Formula & Symmetry & Case & Functional & Remark & Result \\
\hline
tetragonal HfO2 & - & cobalt on the hafnium site & HSE06 hybrid DFT & this charge state isn't settled & nearest-neighbour Co–O distance, charge state -2 2.05 Å; displacement of Co from the lattice site in charge state -2 0.02 Å; nearest-neighbour Co–O distance, charge state -4 2.02 Å; displacement of Co from the lattice site in charge state -4 1.28 Å \\
Dy2O3 & Ia-3, #206 & cobalt on the dysprosium site, at the 8a Wyckoff position with 6 O nearest neighbours, average distance 2.28 Å & DD-RSH-CAM & - & nearest-neighbour Co–O distance, charge state -1 2.18 Å; displacement of Co from the lattice site in charge state -1 0.03 Å \\
rutile TiO2 & P42/mnm, #136 & cobalt on the titanium site & HSE06 hybrid DFT & - & nearest-neighbour Co–O distance, charge state +1 1.93 Å; displacement of Co from the lattice site in charge state +1 0.00 Å; nearest-neighbour Co–O distance, charge state 0 1.89 Å; displacement of Co from the lattice site in charge state 0 0.00 Å; nearest-neighbour Co–O distance, charge state -2 2.05 Å; displacement of Co from the lattice site in charge state -2 0.00 Å \\